Simulation summary

α-cristobalite SiO2(101) with 4.9 single silanols per nm², reaction O-Ni(iPr-amd)* + H2S → O-Ni(SH)* + HiPr-amd (co-reactant's ligand exchange; following O-H* + Ni(iPr-amd)2 → O-Ni(iPr-amd)* + HiPr-amd; the grafted Ni is bonded to one O and one OH of the surface; iPr-amd = N,N'-diisopropylacetamidinato), 1.63 nm² cell / transition-state theory on HSE06-D3(BJ)//r2SCAN+rVV10 (remark: r2SCAN+rVV10 missed its lab check on barriers; a lower path may exist; a spin crossing wasn't calculated; the reference surface isn't in its lowest form; the reference surface relaxed to a lower form) / log10 of the rate constant in s⁻¹ from the adsorbed state at 300 °C: 6.3 / log10 of the rate constant in s⁻¹ from the adsorbed state at 400 °C: 7.2